r2SCAN+rVV10 predicts that a Rh(111) coating on Pt2Si(101) (ThH2 structure) has an interlayer distance at the interface of 2.13 Å.

r2SCAN+rVV10 predicts that Os(0001) on ZrSiO4(100) (zircon structure) has an interlayer distance at the interface of 2.01 Å.

r2SCAN+rVV10 predicts that Ir(111) on La-ended La2SiO5(010) (X1 oxyorthosilicate structure) has an interlayer distance at the interface of 2.26 Å.

r2SCAN+rVV10 gives a Pt(111) coating on ZrO2(001) (tetragonal zirconia structure) an interlayer distance at the interface of 1.98 Å.